formula	system	theory	remark	E(0/-1) − EV, with EV of Si0.5Ge0.5 [eV]	E(0/-2) − EV, with EV of Si0.5Ge0.5 [eV]
O_i near the SiO2/Si-strained Si0.5Ge0.5(001) interface	d = 1.7 Å from interface 1 into Si0.5Ge0.5, q = 0: 2 Si neighbours, q = -2: 3 Si neighbours	HISS	one site in one model; one charge is only metastable; its depth differs with its charge; the same calculation in HSE06 missed its lab check	4.95	2.86